| Formula | Space group | System | Functional | Remark | net magnetization [μB/atom] | experiment |
|---|---|---|---|---|---|---|
| C4H10Br2CuN10 | P-1 | - | rVV10 | - | 0.04 | - |
| spinel magnesium ferrite | - | - | hybrid DFT (HSE06) | not the ground state | 1.43 | saturation moment per atom = 0.157 μB (spinel, 0 K) |
| iron gallium oxide FeGaO4 | P2_1/c | - | hybrid DFT (HSE06) | not the ground state | 0.50 | - |
| HCoOCl | P6_3mc | magnetic configuration: parallel | hybrid DFT (HSE06) | - | 0.75 | - |